compound  system  functional  remark  ¹⁷O NMR quadrupolar coupling parameter C_Q [MHz]
amorphous InGaZnO4  O atom (bonded to 1 Ga and 3 Zn; 3.40 Å from the defect) at an O vacancy (charge 0; the missing O was bonded to 3 In and 1 Zn; nearest metals In at 1.5 Å, In at 2.0 Å, In at 2.4 Å, Zn at 2.5 Å and Zn at 3.1 Å)  HSE06 on r2SCAN geometries  such values missed their lab check; a learned potential made the glass  -2.16